Computed values

At the AM05 level, In₂Ga₃BSb₆ [Pmm2, orthorhombic] shows an electronic DOS in a window of about ±0.4 eV centered on the Fermi energy of 0.090 states/eV per atom.

At the DFT-r2SCAN level, Ta₃Ga₂B₂ [Immm, orthorhombic] shows an electronic DOS in a window of about ±0.4 eV centered on the Fermi energy of 0.334 states/eV per atom.